Simulation summary

SnSi4C2Ge3 (Cm), neutral C interstitial, 30-atom cell by optPBE-vdW => DOS near EF (about ±0.4 eV) 0.148 states/eV per atom